Computed values

At the r²SCAN level, ScAlWO$_6$ [No. 163] (remark: without LO-TO splitting) shows a highest phonon wavenumber at q = 0 (without LO–TO splitting) of 829 cm-1.